Compound  Space group  System  Theory  Remark  Result
the gas-phase reaction Al(NH2)2(NMe2) → Al(NH2)2 + NMe2  -  -  ωB97M(2)//PBE0-D3(BJ)  not checked against measurements  reaction enthalpy for bond cleavage at 298 K 388.8 kJ mol⁻¹
4H-SiC  P63mc  P on Si's site next to interstitial H, on the hexagonal site of Si, net spin 1 μB at charge +1 and 0 μB at charge 0, in a metastable form at charge 0  DFT (r2SCAN)  one charge is never the lowest (negative U); this method missed its lab check  donor level (+1/0) above Ev 1.08 eV; donor level (+1/0) below Ec 1.53 eV
amorphous In-Ga-Zn-O (In:Ga:Zn = 1:3:6)  -  O atom (bonded to 1 In, 2 Ga and 1 Zn; 2.71 Å from the defect) at interstitial H (charge +1; as a hydroxyl; nearest metals Ga at 2.4 Å, Zn at 2.4 Å, Ga at 2.6 Å, In at 2.9 Å and Ga at 3.1 Å)  LAK on r2SCAN geometries  such values missed their lab check; a learned potential made the glass  ¹⁷O quadrupolar coupling constant C_Q 2.32 MHz
Si(100)-(2×1), with one Br on each dimer atom  -  one impact of a neutral 50 eV Ar atom, incident along the normal, aimed at a point 0.1 Å from the highest atom, which is Br, on a line that passes 0.10 Å from Br 2.1 Å above the top and 0.70 Å from Si at the top, slab at 0 K, depths below the host's highest atom, negative above it  r2SCAN molecular dynamics  one trajectory, not a mean  depth coordinate of the projectile at time 0.8 fs -5.97 Å; depth coordinate of the projectile at time 5 fs -5.32 Å; depth coordinate of the projectile at time 9.2 fs -4.67 Å; depth coordinate of the projectile at time 13.5 fs -4.02 Å; depth coordinate of the projectile at time 19.5 fs -3.32 Å; depth coordinate of the projectile at time 33.1 fs -3.81 Å
β-silicon triboride  -  -  optB88-vdW//rev-vdW-DF2  not checked against measurements  free energy of formation at 200 °C from harmonic phonons -0.044 eV/atom; free energy of formation at 300 °C from harmonic phonons -0.044 eV/atom; free energy of formation at 400 °C from harmonic phonons -0.044 eV/atom
a-InGaO (In:Ga = 3:1)  -  In atom (bonded to 6 O; 3.01 Å from the defect) at an O vacancy holding one H (charge -1; as H on metal; the missing O was bonded to 4 In; nearest metals Ga at 1.6 Å, In at 2.2 Å, In at 2.3 Å, In at 2.6 Å and In at 3.7 Å)  DFT (r2SCAN)  such values missed their lab check, which had only other elements; a learned potential made the glass; it may ionize in a larger cell; metals trap two of the electrons, and in HSE06 such forms are almost never as stable as charge +1  C_Q(¹¹⁵In) 220 MHz; quadrupolar asymmetry parameter ηQ 0.38
Mo(100) slab with a single Al-for-Mo substitution at 4.6 Å depth  -  -  BEEF-vdW on rescaled rev-vdW-DF2 geometries  the same calculation in rev-vdW-DF2 missed its lab check on pure metals  substitutional energy of Al at the Mo site (μ_Al and μ_Mo from the pure solids) -0.15 eV
methylated amorphous SiO2 with 2.8 Si-CH3/nm² and 1.4 OH/nm² (model of SiOCH)  -  reaction O-[C3H9Si]* + TaCl5 → O-TaCl4* + [C3H9Si]Cl at a full inhibitor layer of (dimethylamino)trimethylsilane (bound by SiMe3(NMe2) + H* → SiC3H9* + C2H7N; 0.7 per nm²), A = 1.45 nm², P = 10 Pa  transition-state theory on r2SCAN+rVV10  not checked against measurements; one patch of a glass that a learned potential made; the slab may have a lower form; with estimated vibrations  Arrhenius activation energy of the reaction from the adsorbed state at 400 °C 1.62 eV; log10(A / s⁻¹) for the reaction from the adsorbed state at 400 °C 12.2; log10[k(400 °C)/s⁻¹] for the adsorbed precursor state reacting 0.0; log10 of the reverse rate constant in s⁻¹ at 400 °C -1.5; log10 of the reactive sticking probability at 400 °C -13.9
the gas-phase dissociative electron attachment e⁻ + Mo(iPrCp)H → MoH⁻ + iPrCp  -  -  PBE0-D3(BJ)//ωB97X-D3(BJ)  not checked against measurements; a ground state's spin is unsure  thermodynamic threshold (T = 0 K) 2.58 eV
zinc-blende CdS  F-43m  W on Cd's site  DFT (r2SCAN)  this charge state isn't settled  nearest-neighbor W-S distance (charge state +1) 2.35 Å; W off-site displacement, q = +1 0.05 Å
monoclinic gallium oxide  -  nitrogen at an interstitial site (N_i), μ_tot(q = 0) = 1 μB, μ_tot(q = -1) = 0 μB, q = 0 in a metastable atomic configuration  DD-r2SCAN  the host also self-traps holes; such values missed their lab check  vertical emission energy for radiative hole capture at charge state -1 1.79 eV; vertical excitation energy from the VBM to the defect level, initial charge state 0 5.12 eV
TaMoN  P4/nmm  crystal structure from r2SCAN  r2SCAN + Boltzmann transport with a constant relaxation time  this method missed its lab check on Hall coefficients for a constant mean free path; the lattice has imaginary phonons at 295 K in one or more functionals; so anisotropic that a polycrystal's value can lie far from the mean  low-field ordinary Hall constant at 295 K for a field applied along the a direction (positive if hole-like) -1.15 ×10⁻¹⁰ m³/C; initial slope dρ_H/dB of the ordinary Hall resistivity at 295 K for B ∥ c (negative if electron-like) -1.23 ×10⁻¹⁰ m³/C; direction-averaged ordinary low-field Hall coefficient RH at 295 K (negative for electrons) -1.18 ×10⁻¹⁰ m³/C
clean Cu(111) surface  -  Cl atom (in Cl3Si; bonded to Si, and to Cu of the surface) of reacted SiCl4 (split into Cl3Si (on Cu) and Cl (on Cu)), surface coverage 1.14 nm⁻²  r2SCAN+rVV10  other products may be lower  bonded Cl–Si distance 2.13 Å; bond length between adsorbate Cl and surface Cu 2.63 Å; vertical offset Δz from the highest non-H atom of the pre-adsorption surface 2.7 Å
[CdCl4]²⁻(aq)  -  singlet, tetrahedral structure  ωB97M-V/SMD//B3LYP-D4 with 12 explicit outer waters  -  total IAO charge on the outer water molecules -0.46 e
Pd_3 cluster supported on a MoS2 monolayer  -  prior to any reaction with the substrate  r2SCAN+rVV10  this method missed its lab check  energy of the heaped or upright form less the flat-lying form 1.46 eV
6-atom Au nucleus on a Rh(111) substrate  -  prior to any reaction with the substrate  r2SCAN+rVV10  this method missed its lab check; a larger cell may hold a lower, longer shape; the slab's magnetism may be an artefact  energy of the heaped or upright form less the flat-lying form 0.63 eV
WO2(C2H5)Cl* on W(110)  -  -  r2SCAN+rVV10//rev-vdW-DF2  the same calculation in rev-vdW-DF2 missed its lab check; some starts fell apart, so it may be short-lived  formation energy with W(s), CH4(g), HCl(g), H2O(g) and H2(g) as reference species -2.80 eV
the gas-phase dissociative electron attachment e⁻ + CF3CHO → CF3CO⁻ + H  -  parent molecule: trifluoroacetaldehyde  CCSD(T)//ωB97X-D3(BJ)  not checked against measurements  thermodynamic threshold (T = 0 K) 2.35 eV
non-crystalline Al2O3 with 7.2 surface OH groups per square nanometer  -  reaction MoF6 → MoF5* + F* at a full inhibitor layer of bis(dimethylamino)dimethylsilane (bound by SiMe2(NMe2)2 + H* → SiC4H12N* + C2H7N; 1.8 per nm²), A = 1.11 nm², P = 10 Pa  transition-state theory on rev-vdW-DF2//r2SCAN+rVV10  not checked against measurements; from a constrained structure, not a true saddle; one patch of a glass that a learned potential made; other bonds change too; the slab has a lower form; the top may be a constrained point on the way into the layer; with estimated vibrations  log10 of the reactive sticking probability at 400 °C -3.7
gas-phase ion-pair formation e⁻ + SnMeCl2 → SnMeCl⁺ + Cl⁻ + e⁻  -  -  CCSD(T)//ωB97X-D3(BJ)  not checked against measurements  thermodynamic threshold (T = 0 K) 7.53 eV
amorphous In-Ga-Zn oxide (In:Ga:Zn = 2:2:1)  -  O atom (bonded to 2 Ga and 1 Zn at 1.85 to 2.13 Å), defect-free, quenched sample 5  HSE06 on r2SCAN geometries  such values missed their lab check; a learned potential made the glass  ¹⁷O quadrupolar coupling constant C_Q 5.54 MHz
intermediate in the gas-phase exchange of ligands between CuI and AlCl3 to give CuCl and AlCl2I  -  spin singlet, original and newly formed bonds coexisting  PBE0-D3(BJ)//ωB97X-D3(BJ)  not checked against measurements  H_rel (298 K, separated reactants as zero) -154.5 kJ mol⁻¹
CoCp2 adsorbed on bare NiSi(010), in the setting Pnma, whose b is the shortest axis  -  adsorbed as the whole molecule, 0.89 per square nanometre  r2SCAN+rVV10  partly dissociated, with a bond stretched by over 18%; the thin slab distorts; the surface is metastable, as it has a lower form  total Bader charge summed over the adsorbate atoms, net of nuclear charge -1.19 e; Δφ upon adsorption -0.59 eV; adsorbate spin magnetic moment from Hirshfeld partitioning (absolute value) 0.95 Bohr magnetons
a-InZnO (In:Zn = 1:3)  -  Zn atom (bonded to 5 O at 1.97 to 2.19 Å), defect-free, melt-quenched sample 4  r2SCAN with semicore states  such values missed their lab check; a learned potential made the glass  ⁶⁷Zn quadrupole coupling constant (C_Q) 22.1 MHz